{"compound": "reaction CH₃C* → CH₃* + C* on the Si-terminated tetragonal MoSi₂(112) surface", "method": "RPBE//rev-vdW-DF2", "remark": "not checked against measurements; the surface itself rearranges", "reaction energy (each species adsorbed separately) [eV]": 0.44}
{"compound": "TiN (100), bare", "system": "reaction [C2F3O2]* + Ru(EtCp)2 → EtCp* + [C2F3O2]Ru(EtCp)* (Ru(EtCp)2 = bis(ethylcyclopentadienyl)ruthenium) at a full inhibitor layer of CF3COOH (bound by CF3COOH → C2O2F3* + ½ H2; 5.6 per nm²), less one molecule per cell,, 1.78 nm² cell, gas at 10 Pa", "method": "transition-state theory on optB88-vdW//r²SCAN+rVV10", "remark": "not checked against measurements; a lower path may exist; from a constrained structure, not a true saddle; the final products' energy is unknown; with estimated vibrations", "log10 of the net rate per site in s⁻¹, ignoring competing reactions (150 °C)": -51.9, "log10 of the net rate per site in s⁻¹, ignoring competing reactions (250 °C)": -42.2, "log10 of the net rate per site in s⁻¹, ignoring competing reactions (350 °C)": -35.5}
{"compound": "(10-14) surface of NiCl₂ with one extra NiCl₂ unit", "system": "reaction Ni* + 2 Cl* + CO(g) → NiCl2(CO)(g) at the added Ni atom (originally bonded to 4 Cl), 1.44 nm² cell", "method": "ωB97M-V//r²SCAN+rVV10", "remark": "not checked against measurements; another spin state is close in energy", "overall reaction energy per atom removed [eV]": 1.08}
{"compound": "clean Mo(110)", "system": "MoO2Cl2 adsorbed on a full inhibitor layer of 1,3-dimethylimidazol-2-ylidene (bound by IMe → C5H7N2* + ½ H2; 2.6 per nm²), less one molecule per cell,, 1.54 nm² cell", "method": "transition-state theory on rev-vdW-DF2//r²SCAN+rVV10", "remark": "not checked against measurements; its electronic state is in doubt; with estimated vibrations", "Arrhenius activation energy of molecular desorption (400 °C) [eV]": 4.65, "log10 of the rate constant of molecular desorption in s⁻¹ (250 °C)": -26.7, "log10 of the rate constant of molecular desorption in s⁻¹ (400 °C)": -16.6, "log10 of the rate constant of molecular desorption in s⁻¹ (550 °C)": -10.3}
{"compound": "amorphous phase of In-Ga-Zn-O with 1:3:2 cation stoichiometry", "system": "O atom (neighbours Ga at 1.82 Å (which has 4 O), Ga at 1.87 Å (5 O), Zn at 2.01 Å (5 O); 3.31 Å from the defect) at an O vacancy (charge +2; the missing O was bonded to 1 In, 1 Ga and 1 Zn; nearest metals In at 2.4 Å, Zn at 2.4 Å, Ga at 3.2 Å, Ga at 3.3 Å and In at 3.4 Å), 1 eV broadening, energy scale calibrated to ZnO's measured peak", "method": "r²SCAN with half a core hole", "remark": "such values missed their lab check; a learned potential made the glass; includes a lasting rearrangement of the glass", "onset of the O K-edge absorption (where the cross-section reaches 0.25 Mb) [eV]": 532.55, "centroid of the O K-edge absorption (over 528 to 548 eV) [eV]": 539.35, "peak energy of the O K-edge absorption (1st of 3 peaks) [eV]": 534.2, "peak energy of the O K-edge absorption (2nd of 3 peaks) [eV]": 537.1, "peak energy of the O K-edge absorption (3rd of 3 peaks) [eV]": 540.5}
{"compound": "ZnTe", "method": "PBEsol (partly with r²SCAN force constants) + Boltzmann transport (3- and 4-phonon scattering)", "remark": "well above measurements, though those samples conduct poorly", "lattice thermal conductivity at 300 K (isotopically pure) [W/(m K)]": 22.7}
{"compound": "GaAs", "space_group": "#216", "system": "C substituting for Ga at an intrinsic stacking fault (ISF) on (111), charge +1", "method": "r²SCAN (VASP)", "remark": "not checked against measurements; uncertain by about 0.005 eV from the potential step across the fault", "segregation energy (on the site nearest the fault plane, negative if bound, from the side of the polar fault on which the guest's energy is lower) [eV]": 0.010, "segregation energy (on the lowest site near the fault, negative if bound, from the side of the polar fault on which the guest's energy is lower) [eV]": -0.027}
{"compound": "Al₅W", "space_group": "#182", "system": "Al-site vacancy (VAl)", "method": "PBEsol", "remark": "the same calculation in r2SCAN missed its lab check on diffusion in compounds", "migration barrier (in the basal plane) [eV]": 0.56, "activation energy of diffusion, formation plus migration (in the basal plane, stoichiometric crystal at 300 °C) [eV]": 1.99, "migration barrier (along c) [eV]": 0.75, "activation energy of diffusion, formation plus migration (along c, stoichiometric crystal at 300 °C) [eV]": 2.18}
{"compound": "amorphous InZnO_x (In/Zn = 1/3)", "system": "defect-free, quenched sample 2", "method": "HSE06 ΔSCF on r²SCAN geometries", "remark": "such values missed their lab check; a learned potential made the glass", "change in the mean binding-energy difference O 1s less In 3d (relative to crystalline In2O3) [eV]": -0.01, "change in the mean binding-energy difference O 1s less Zn 2p (relative to crystalline ZnO) [eV]": -0.42}
{"compound": "a 4-layer stack of MoS2 in AbA CaC BcB CbC stacking", "system": "sites lettered from the bottom, anions in capitals", "method": "optB86b-vdW", "remark": "not checked against measurements", "mean electrostatic potential at layer 2's atoms minus layer 1's (from the bottom) [mV]": 66.5, "mean electrostatic potential at layer 3's atoms minus layer 2's (from the bottom) [mV]": 58.0, "mean electrostatic potential at layer 4's atoms minus layer 3's (from the bottom) [mV]": -7.9}
{"compound": "bare AlN(10-10)", "system": "surface Al atom (bonded to 3 N, and to O of the adsorbate; 0.1 Å above the adsorbate-free surface's top heavy atom) beside intact adsorbed CO2, coverage 1.08 per nm²", "method": "PBEsol ΔSCF on r²SCAN+rVV10 geometries", "remark": "its lab check passed, but had no case like this; its calibration, in a metal, may not carry over", "core-level Al 2p3/2 binding energy (from the vacuum level of the adsorbate-free surface, calibrated to one measured line) [eV]": 78.32}
{"compound": "Al2O3 on As-terminated In0.5Ga0.5As(001)", "system": "As atom (bonded to 1 Al at 2.44 Å, 1 As at 2.49 Å, 1 Ga at 2.59 Å and 1 In at 2.70 Å; 4.8 Å from the defect's centre; 1.1 Å into the In0.5Ga0.5As from the interface) at a regular As-As bond with added H (charge +1; 1.4 Å into the In0.5Ga0.5As from the interface) in a stack", "method": "r²SCAN ΔSCF on HSE06 geometries", "remark": "atoms' shifts narrowly missed their lab check; one small model of the interface; the alloy is an ordered stand-in", "core-level As 3d binding-energy shift (relative to the mean line inside the In0.5Ga0.5As without the defect) [eV]": 0.49}
{"compound": "Ge(001) 2×1 surface without co-adsorbates", "system": "reaction CH3* + H* → CH4(g) (recombinative desorption) at the two atoms of one dimer (Ge-CH3 and Ge-H), 2.56 nm² cell", "method": "transition-state theory on rev-vdW-DF2//r²SCAN+rVV10", "remark": "r2SCAN+rVV10 missed its lab check on barriers", "log10 of the rate constant of crossing the barrier in s⁻¹ (300 °C)": -5.5, "log10 of the rate constant of crossing the barrier in s⁻¹ (400 °C)": -2.6, "log10 of the rate constant of crossing the barrier in s⁻¹ (500 °C)": -0.5}
{"compound": "the reaction Ru(C6H6)* → Ru(cyclo[CCHCHCHCHCH])* + H* on Ru(10-11)", "method": "rev-vdW-DF2", "remark": "this method missed its lab check", "activation barrier from the adsorbed reactant [eV]": 0.79}
{"compound": "wurtzite GaN alloyed with Y at 8.33% of the cation sites", "system": "stress-free, one quasi-random Ga44Y4N48 cell, single domain", "method": "PBEsol", "remark": "not checked against measurements", "piezoelectric constant e33 [C/m²]": 1.10, "piezoelectric constant e31 [C/m²]": -0.50, "piezoelectric constant e15 [C/m²]": -0.30, "piezoelectric constant e31,f of a clamped film [C/m²]": -0.87}
{"compound": "first intermediate in the aqueous cleavage of the Si-O bond of SiF3-OGe(OH)3 (a cluster model of SiGe's oxide) by OH⁻", "system": "3 further explicit waters, etchant at 1 mol/L, associative path; at this point: adduct", "method": "ωB97M-V/SMD//B3LYP-D4", "Si-O Wiberg bond order (bond to the leaving group)": 0.69, "intrinsic atomic orbital charge on the central Si [e]": 1.99, "intrinsic atomic orbital charge on the leaving O [e]": -0.99}
{"compound": "β-Si₃N₄(0001) covered with NH₂ (6.0 nm⁻²) and NH (6.0 nm⁻²)", "system": "band of the scissor of NH2 bonded to Si (3 modes per cell) at the reacting site after the step N-H* + Hf(NEtMe)4 → N-Hf(NEtMe)3* + HNEtMe, 1.5 nm² cell", "method": "PBEsol", "remark": "not checked against measurements; the product may have lower forms", "infrared intensity (per cell, field normal to the surface) [km/mol]": 37}
{"compound": "gas-phase dissociative ionization e⁻ + Zr(OMe)3(SMe) → Zr(OMe)2(SMe)⁺ + OCH3 + 2 e⁻", "method": "ωB97M-V//ωB97X-D3(BJ)", "remark": "not checked against measurements", "thermochemical threshold energy at 0 K [eV]": 10.91}
{"compound": "amorphous In-Ga-Zn oxide (In:Ga:Zn = 1:4:1)", "system": "O atom (bonded to 1 In and 2 Ga at 1.82 to 2.06 Å), defect-free, quenched sample 2", "method": "LAK on r²SCAN geometries", "remark": "such values missed their lab check; a learned potential made the glass; the sign means little, as η is near 1", "quadrupole coupling C_Q of ¹⁷O [MHz]": -4.25}
{"compound": "amorphous phase of In-Ga-Zn-O with 5:1:6 cation stoichiometry", "system": "O atom (bonded to 1 In, 1 Ga and 1 Zn; 3.57 Å from the defect) at interstitial H (charge -1; as H on metal; nearest metals In at 2.1 Å, In at 2.2 Å, In at 2.2 Å, In at 2.9 Å and Zn at 2.9 Å)", "method": "HSE06 on r²SCAN geometries", "remark": "such values missed their lab check; a learned potential made the glass; usually not the lowest form at this charge", "quadrupole coupling C_Q of ¹⁷O [MHz]": 4.19}
{"compound": "amorphous TiO₂ with 4.1 OH/nm²", "system": "reaction butanal → butanal* (bound by its C and its O), 1.46 nm² cell, gas at 10 Pa", "method": "transition-state theory on ωB97M-V//r²SCAN+rVV10", "remark": "r2SCAN+rVV10 missed its lab check on sticking probabilities; one patch of a glass that a learned potential made; the product can fall back, so it assumes a further step that takes 1 s; with estimated vibrations", "log10 of the net rate per site in s⁻¹, ignoring competing reactions (150 °C)": -7.5, "log10 of the net rate per site in s⁻¹, ignoring competing reactions (250 °C)": -8.5, "log10 of the net rate per site in s⁻¹, ignoring competing reactions (350 °C)": -9.4, "log10 of the net rate per site in s⁻¹, ignoring competing reactions (450 °C)": -10.1}
{"compound": "isolated neutral K–I atom pair", "system": "lowest electronic state found, relative to the separate atoms", "method": "scalar-relativistic PBE0", "remark": "not checked against measurements", "interaction energy (0.6 Å apart) [eV]": 1024.2, "interaction energy (0.7 Å apart) [eV]": 616.0, "interaction energy (0.8 Å apart) [eV]": 396.4, "interaction energy (0.9 Å apart) [eV]": 266.3, "interaction energy (1 Å apart) [eV]": 184.2, "interaction energy (1.1 Å apart) [eV]": 128.6}
{"compound": "amorphous SiO₂ with 4.1 OH/nm²", "system": "reaction O-[C6H12BO2]* + MoO2Cl2 → O-MoOCl2(O[C6H12BO2])* at a full inhibitor layer of pinacolborane (bound by HBpin + H* → BC6H12O2* + H2; 2.8 per nm²), 1.45 nm² cell", "method": "optB88-vdW//r²SCAN+rVV10", "remark": "not checked against measurements; an unconfirmed saddle; one patch of a glass that a learned potential made; the reference layer relaxed to a lower form; the slab has a lower form", "transition-state energy (relative to the separated reactants) [eV]": 0.46, "activation barrier (from the adsorbed state) [eV]": 1.06}
{"compound": "gaseous Pt(iPrCp)2", "method": "PBE0-D3(BJ)", "dipole moment [D]": 0.42, "HOMO energy [eV]": -5.09, "calculated HOMO-LUMO gap [eV]": 3.53, "zero-point energy [kJ/mol]": 881.5, "standard entropy at 298 K [J/(mol K)]": 568, "harmonic wavenumber of the strongest infrared band [cm-1]": 3125}